At the LAK on r²SCAN geometries level, a Ga atom (neighbours O at 1.80, 1.88 and 1.90 Å; H at 1.58 Å; nearest metal Zn at 3.23 Å; 1.58 Å from the defect) at an O vacancy holding one H (charge -1; as H on metal; the missing O was bonded to 2 Ga and 1 Zn; nearest metals Zn at 1.6 Å, Ga at 1.8 Å, Ga at 1.9 Å, Zn at 3.2 Å and In at 3.3 Å) in glassy InGaZnO4 (remark: such values missed their lab check; a learned potential made the glass; it may ionize in a larger cell; metals trap two of the electrons, and in HSE06 such forms are almost never as stable as charge +1) shows a NQCC C_Q for Ga-71 of 20.4 MHz and an EFG asymmetry parameter η of 0.84.
According to DFT-r2SCAN, Br on O's site in α-Al2O3 (space group R-3c) (net spin 1 μB at charge +4 and 2 μB at charge +3, in a metastable form at charge +3) (remark: it has rearranged away from the named sites; one charge is never the lowest (negative U); the spin is unsure; a lower electronic state was found; an unsure charge correction; such barriers missed their lab check, and real ones can be far lower) has a classical hole capture barrier at charge +3 from the configuration coordinate diagram of 0.30 eV and a ΔE_b for h⁺ capture (Marcus), initial charge state +3 of 0.27 eV.
According to DFT-r2SCAN, an In atom (bonded to 6 O; to 5 O without the defect; 3.47 Å from the defect) at an O vacancy (charge +2; the missing O was bonded to 4 In; nearest metals In at 1.9 Å, In at 2.3 Å, In at 2.6 Å, In at 2.8 Å and In at 3.0 Å) in glassy In2O3 (remark: not checked against measurements; a learned potential made the glass; without the cell's charged background, about 0.2 eV higher per unit of positive charge; with the core hole its sign may differ) has a ΔE_B(In 1s, initial state) with respect to the pristine-film In average of 0.01 eV and a defect-induced initial-state shift in the In 1s binding energy of the same atom of -0.04 eV.
At the DFT-r2SCAN level, an O atom (bonded to 1 In and 2 Zn; 1.64 Å from the defect) at an O vacancy holding two H (charge +2; as one H on metal and a hydroxyl; the missing O was bonded to 2 In and 2 Zn; nearest metals Zn at 2.0 Å, In at 2.1 Å, In at 2.6 Å, Zn at 3.0 Å and Zn at 3.0 Å) in amorphous In-Zn oxide (In:Zn = 1:2) (remark: such values missed their lab check; a learned potential made the glass; the sign means little, as η is near 1) shows a ¹⁷O quadrupole coupling C_Q (eQV_zz/h) of 2.75 MHz and an EFG asymmetry parameter η of 0.98.
According to optB88-vdW//rev-vdW-DF2, I loss from SiI2OCH(CH2N(CH3)2)(CH3)* to give SiIOCH(CH2N(CH3)2)(CH3)* + I* on the Ni/Si-terminated (111) facet of NiSi (remark: not checked against measurements) has a ΔE_rxn (species adsorbed separately) of -0.35 eV.
At the transition-state theory on HSE06-D3(BJ)//r²SCAN+rVV10 level, the reaction SiH3* → SiH2* + H* (decomposition of an adsorbed fragment; the group's H moves to a surface Si atom that is bonded to its site, and its Si atom bonds to a surface Si atom that is bonded to its site) at neighbouring atoms of two dimers in one row (Si-SiH3 and Si-H) on Si(001)-(2×1) with no spectator adsorbates around the reaction site (lateral cell area of 2.36 nm²) (remark: r2SCAN+rVV10 missed its lab check on barriers; a state with two lone dangling bonds may have a lower, spin-polarized form) shows a decadic logarithm of the kinetic constant for passing over the barrier, k in s⁻¹, at 400 °C of 7.5, a decadic logarithm of the kinetic constant for passing over the barrier, k in s⁻¹, at 600 °C of 8.5, a decadic logarithm of the kinetic constant for passing over the barrier, k in s⁻¹, at 800 °C of 9.2 and a decadic logarithm of the kinetic constant for passing over the barrier, k in s⁻¹, at 1000 °C of 9.6.
According to r²SCAN+rVV10, the reaction NH2* + BuSH → SBu* + NH3 (BuSH = butanethiol) on NH2-terminated α-cristobalite SiO2(101) (4.9 NH2/nm²) (slab cell with a surface area of 1.63 nm²) (remark: not checked against measurements; the slab has a lower form; the surface is metastable, as it has a lower form) has a reaction energy including product desorption, relative to the separated reactants of 0.00 eV.
At the DFT-HSE06 level, near-interfacial V_O in an amorphous HfO2/In2O3 bilayer, both layers amorphous (at a depth of 0.0 Å in amorphous HfO2 from interface 1, with 3 Hf and 1 In nearest neighbors, E_F = E_VBM of a-In2O3, relative to molecular O2) (remark: one site in one model; a lower structure may be missing; not checked against measurements) shows a ΔH_f (q = +2) of -1.20 eV.
According to optB88-vdW//rev-vdW-DF2, CHNH2(ads) → CHNH(ads) + H(ads) on C54-TiSi2(131) (Si/Ti termination, a < b < c) (remark: the same calculation in rev-vdW-DF2 missed its lab check) has an E_a from the adsorbed reactant of 1.06 eV.
At the RPBE//rev-vdW-DF2 level, the reaction (Cp)* → cyclo[CCHCHCHCH]* + H* on Rh(111) precovered with 4.0 CO per nm² (lateral cell area: 1.01 nm²) (remark: not checked against measurements) shows a ΔE_rxn (species adsorbed separately) of 0.85 eV.
According to r²SCAN+rVV10, wurtzite AlN, 180° domain wall, (21-30) wall plane (IDB* inversion domain boundary, kinks every 2½ unit cells, wall step by motion of these kinks, biaxial strain of +4% normal to the c axis) (remark: not checked against measurements) has a domain wall energy of 235.7 mJ/m², a domain-wall motion barrier per unit wall area of 128.7 mJ/m², a field for barrierless sideways motion of the domain wall as a whole at T = 0 K of 20 MV/cm and a polarization change across the domain wall of 232.2 μC cm⁻².
According to r²SCAN-D4//ωB97X-D3(BJ), gaseous MnO (name: manganese monoxide) has a vertical IE of 9.00 eV.
At the RPBE level, a threefold-coordinated C atom on a top-layer Si site (three C neighbors, one dangling bond) near the polar 4H-SiC/SiO2 interface in model 4 (0.9 Å into the 4H-SiC from interface 1, the Si face, (0001), of 4H-SiC against SiO2, total charge 0, reaction: among the atoms of C• + NH3, a step that breaks Si-N and forms C-N) (remark: one path at one site in one model; a more direct path may be much lower; not checked against measurements) shows an activation barrier in the forward direction of 0.41 eV.
According to RPBE//r²SCAN+rVV10, the etch step SF4(g) → F (on 1 Mg) + SF3 (on 2 Mg and 1 O) (SF4 breaking its S-F bond) on bare MgO(100) (1.41 nm² cell) (remark: not checked against measurements; a barrierless path may exist; the path starts from an adduct; the saddle covers only a later part of the step; the saddle covers only part of the step) has an E_a,rev of 0.24 eV.
According to harmonic transition-state theory on optB88-vdW//rev-vdW-DF2, the reaction CH3C(CH)N* → CH3C(C)N* + H* on Al-terminated Al3Ta(110) (remark: the same calculation in rev-vdW-DF2 missed its lab check on barriers; no saddle, as the path falls straight to the products) has a log10 k_f(200 °C) in s⁻¹ of -2.7, a log10 k_f(300 °C) in s⁻¹ of -0.2, a log10 k_f(400 °C) in s⁻¹ of 1.6 and a log10(k_rev/s⁻¹) at 300 °C, per site at unit coverages of 2.7.
According to HSE06 on r²SCAN+rVV10 geometries, polar orthorhombic (Pca21) HfO2 with Ba on 3.12% of the cation sites and compensating vacancies on 1.56% of the O sites ((001) film at +2% biaxial strain, one quasi-random Hf31BaO63 cell, uniform polarization reversal through the tetragonal structure) (remark: not checked against measurements; the tetragonal structure is no minimum here, so the path may pass by others) has a transition-state energy for polarization switching, relative to the initial polar state of 59.0 meV per formula unit.
At the transition-state theory on HSE06-D3(BJ)//r²SCAN+rVV10 level, the reaction [C2H3O2]* + MoO2Br2 → Br* + [C2H3O2]MoO2Br at a full inhibitor layer of acetic acid (bound by AcOH + NH2* → C2H3O2* + NH3; 4.3 per nm²) on amorphous Si3N4 with 4.3 NH2 and 4.3 NH per nm² (1.16 nm² cell, gas at 10 Pa) (remark: not checked against measurements; from a constrained structure, not a true saddle; its edge-sharing tetrahedra may be unusually reactive; one patch of a glass that a learned potential made; the slab has a lower form; with estimated vibrations) shows a log10 of the surface reaction rate constant relative to the adsorbed state, k in s⁻¹, T = 400 °C of -5.6.
At the ωB97M-V//ωB97X-D3(BJ) level, the pre-reaction complex of the gas-phase protolysis Al(CH3)3 + H2O2 → Al(CH3)2(OOH) + CH4 (spin singlet) (remark: not checked against measurements) shows a ΔH(298 K) relative to separated reactants of -64.0 kJ mol⁻¹.
According to DFT-HSE06, H interstitial in amorphous In-Zn-O (In:Zn = 1:5) (E_F − E_CBM = 0, Δμ = 0 with respect to ½H2) (remark: a learned potential made the glass; not checked against measurements) has a SD of E_form over sites (charge state +1) of 0.20 eV and a standard deviation of the formation energy over sites in charge state -1 (only hydride configurations counted for charge -1) of 0.37 eV.
At the transition-state theory on ωB97M(2)//PBE0-D3(BJ) level, the gas-phase reaction PH2(tBu) + H2O → PH(tBu)(OH) + H2 (remark: not checked against measurements; the barrier from the reactants' complex may be much higher) shows a common logarithm of the pseudo-unimolecular rate constant in s⁻¹ at 200 °C with the co-reactant at 100 Pa of -26.9, a common logarithm of the pseudo-unimolecular rate constant in s⁻¹ at 300 °C with the co-reactant at 100 Pa of -21.8 and a common logarithm of the pseudo-unimolecular rate constant in s⁻¹ at 400 °C with the co-reactant at 100 Pa of -18.2.
At the PBE0-D3(BJ) level, the gas-phase reaction Cd(NEt2)2 → Cd(NHEt)(NEt2) + C2H4 (remark: not checked against measurements) shows a ΔH_298K for the reaction of 96.7 kJ mol⁻¹ and a reaction entropy change at 298 K, 1 bar of 170 J/(mol K).
At the DFT-HSE06 level, an O vacancy near the interface of HfO2 on SiO2 on Si(001) (0.8 Å into the amorphous SiO2 from interface 3, the second interface of SiO2 with HfO2, total charge +1, reaction: H in the O vacancy → the vacancy + H on a nearby anion) (remark: one path at one site in one model; the products have a lower arrangement; not checked against measurements) shows an E_a,rev of 0.36 eV and an energy of the final state relative to the initial state of 1.57 eV.
At the HSE06 on r²SCAN geometries level, an In atom (bonded to 5 O and 1 H; to 6 O without the defect; 2.18 Å from the defect) at an O vacancy holding two H (charge 0; as two H on metals; the missing O was bonded to 3 In and 1 Ga; nearest metals In at 2.2 Å, In at 2.2 Å, In at 2.2 Å, Ga at 2.3 Å and In at 3.1 Å) in amorphous In-Ga-Zn oxide (In:Ga:Zn = 4:1:1) (remark: such values missed their lab check, which had only other elements; a learned potential made the glass) shows a ¹¹⁵In NMR quadrupolar coupling parameter C_Q of 138 MHz.
At the RPBE//r²SCAN+rVV10 level, the etch step *NbBr + *Br → NbBr2(g) (the Nb is an adatom, and takes Br from the terrace) on Nb(110) with 0.8 Br per nm² on its terrace (1.23 nm² cell) (remark: not checked against measurements; its electronic state is in doubt; the open-shell product is less sure) shows a ΔE_rxn (to separated products) of 4.21 eV.
At the DD-r²SCAN level, the magnesium–hydrogen complex (Mg_{Zr}–H_{i}) in m-zirconium oxide (energetically preferred configuration in each charge state) (remark: the pair may not be bound; not checked against measurements) shows a minimum eigenvalue of the elastic dipole tensor P(q = -3), electron chemical potential at the VBM (positive for a defect that expands the host) of -1.8 eV, an intermediate principal value of the force dipole tensor (elastic dipole, positive for dilation of the crystal) in the -3 charge state, E_F at the valence band top of 3.8 eV and a most positive principal value of the elastic dipole tensor for charge state -3, Fermi level pinned at the VBM (positive for an expansive defect) of 17.8 eV.
At the PBE0-D3(BJ) level, gaseous NbBr4 shows a dipole moment (magnitude) of 0.00 D, a HOMO energy level of -6.22 eV, a calculated HOMO-LUMO gap (E_LUMO − E_HOMO) of 2.40 eV, a zero-point correction of 9.0 kJ mol⁻¹ and a molar entropy in the standard state at 298 K of 412 J/(mol K).
According to CCSD(T) with measured sublimation enthalpies and rev-vdW-DF2's formation energy of the solid, the reaction Nb(N(CH3)2)5(g) + 2 SiH4(g) → NbSi2(s) + 5 HCN(g) + 13/2 H2(g) + 5 CH4(g) has a Δ_rH(298 K) of 2.00 eV.
At the rev-vdW-DF2 level, a 4-atom Nb cluster on monolayer h-BN (lowest form found, unreacted with the surface) (remark: the same calculation in r2SCAN+rVV10 missed its lab check; the program warned about an electronic state) shows an E_b/n relative to isolated gas-phase atoms (positive = bound) of 4.29 eV.
According to DFT-HSE06, substrate-free 1L 2H-WS2 containing an intralayer Mn interstitial (remark: the same atoms are lower as another defect; a hybrid suits the metal reservoir poorly; not checked against measurements) has a neutral-defect formation energy with μ_Mn from α-Mn of 6.71 eV.
At the HSE06 on r²SCAN geometries level, an extra Cu atom in amorphous GeO2 (charge +1, Fermi level at mid-gap, mean over cells' lowest sites) (remark: not checked against measurements; a learned potential made the glass) shows a solution energy with a gas-phase Cu atom as reference of -3.32 eV.
According to optB88-vdW//r²SCAN+rVV10, pyrrole adsorbed on clean Mo(110) (slab cell with a surface area of 1.12 nm²) (remark: not checked against measurements) has an E_ads of the molecule (negative = bound) of -2.12 eV.
At the transition-state theory on r²SCAN+rVV10 level, acetylacetone (enol) adsorbed on clean Cu(111) (0.88 nm² slab cell, gas phase at 10 Pa) shows a log10 of the fractional coverage of physisorbed or chemisorbed intact molecules in equilibrium with the gas at 250 °C, not counting reactions of -5.2.